Computed values

Formula	Symmetry	Method	Average DOS within approximately ±0.4 eV of the Fermi level [states/eV per atom]
Sc2SbS	Pnma	WC	0.460